Calculated properties

Formula & Space group & System & Method & Result \\
\hline
BaLaAu$_{4}$ & P6/mmm & - & MACE-MPA-0 (machine-learned potential) & bulk modulus K 49 GPa \\
ScNi9In2 & R-3m & Nb substituting for Sc, 1 in 4 & DFT (PBEsol) & density of electronic states g(E) within roughly 0.4 eV on either side of the Fermi level 1.125 states/eV per atom; spin polarization near E$_{F}$ -15.99 %; total spin magnetic moment of the cell 7.456 μB; largest local spin magnetic moment μ$_{spin}$ 0.265 μB \\